PBEsol predicts that Li2AgB2 (R-3m) has an ω_log of 38.0 meV, a clean-limit London penetration depth of 40 nm, a clean-limit coherence length of 1228 nm, a relative width of the superconducting gap distribution on the Fermi surface of 230 % and a λ_ep⟨(ħω)²⟩ of 1645 meV².